When MgAl2Te2Se2 [P1] is calculated with r2SCAN+rVV10, the avg. Bader vol. (Mg) is 7.3 Å³, the avg. Bader vol. (Al) is 7.3 Å³, the avg. Bader vol. (Te) is 48.5 Å³ and the avg. Bader vol. (Se) is 40.9 Å³.

When CaGa2GeO6 [C2/c] is calculated with r2SCAN shifted to the HSE06 gap, the lowest photon energy with direct absorption coefficient α_dir ≥ 1 μm⁻¹ is 4.73 eV, the computed absorption onset relative to the band gap is 0.16 eV, the lowest photon energy with direct absorption coefficient α_dir ≥ 10 μm⁻¹ is 5.72 eV, the α at 589 nm (direct transitions only) is 0.00 per μm and the ideal solar cell efficiency for a 0.5 μm thick absorber with direct absorption only is 0.0 %.

When C10H14CoN4O8 [P-1] is calculated with r2SCAN+rVV10, the E_form is -0.56 eV/atom.

We ran DFT (r2SCAN) on Ba2Mg2Zn3 [C2/m] and found that its second-order elastic constant C11 is 49.7 GPa, its second-order elastic constant C12 is 22.0 GPa, its second-order elastic constant C13 is 13.3 GPa, its second-order elastic constant C22 is 64.6 GPa, its second-order elastic constant C23 is 16.3 GPa and its second-order elastic constant C33 is 36.4 GPa.